Computed values

Crystal & System & Method & Remark & Position of the +2/0 level above the valence-band top of orthorhombic Hf$_{0.5}$Zr$_{0.5}$O$_2$ [eV] \\
\hline
O vacancy with 2 Al in place of Hf and Zr beside it near the interface of orthorhombic Hf0.5Zr0.5O2(100) on amorphous SiO2 & d = 0.3 Å from interface 1, in the o-Hf$_{0.5}$Zr$_{0.5}$O$_2$ region & HISS & one site in one model; involves a charge at which the stack's own anions bond to each other; the same calculation in HSE06 missed its lab check & 2.09 \\